AgCaCl3 (space group #162); GGA-PBEsol; ΔHf -1.6 eV per atom